Simulation summary

W4Ge3Si5 [Cm], V substituting for W (site 2 of 4), 1 in 12; optB88-vdW; density of electronic states g(E) within roughly 0.4 eV on either side of the Fermi level: 0.203 states/eV per atom
SrPt2 [Fd-3m]; LDA; density of electronic states g(E) within roughly 0.4 eV on either side of the Fermi level: 0.557 states/eV per atom
A15 niobium-germanium, neutral Nb monovacancy, 32-atom cell; TPSS (remark: doubtful); density of electronic states g(E) within roughly 0.4 eV on either side of the Fermi level: 0.909 states/eV per atom
VSnSe2S2, 2D sheet; GGA-PBE (remark: doubtful: the average over energy may be far from the value at the Fermi level itself, and can even change the other way); density of electronic states g(E) within roughly 0.4 eV on either side of the Fermi level: 0.447 states/eV per atom
Nb3B2 [P4/mbm, tetragonal]; r²SCAN; density of electronic states g(E) within roughly 0.4 eV on either side of the Fermi level: 0.288 states/eV per atom
body-centered cubic gold; GGA-PBE (remark: doubtful); density of electronic states g(E) within roughly 0.4 eV on either side of the Fermi level: 0.281 states/eV per atom
Sn2SiGe3 [P3m1, trigonal]; r2SCAN+SOC; density of electronic states g(E) within roughly 0.4 eV on either side of the Fermi level: 0.054 states/eV per atom
ZrTiN2 [P-6m2, hexagonal]; GGA-PBEsol; density of electronic states g(E) within roughly 0.4 eV on either side of the Fermi level: 0.297 states/eV per atom